Calculated properties

Zn2HgCdTe4 in Cm, No. 8 by PET-OMat-S (machine-learned potential) -> heat of formation -0.4 eV per atom
HfCsBr3 in P63/mmc, No. 194 by TASK -> density of states N(E) averaged over approximately EF ± 0.2 eV 0.404 states/eV per atom
Sn5Se4 in I4/m, No. 87 by DFT (PBEsol) -> calculated energy gap 0.0 eV
BaSr4SnS6 in C2/m by hybrid DFT (HSE06) -> calculated minimum direct band gap 3.019 eV, median optical transition energy 6.168 eV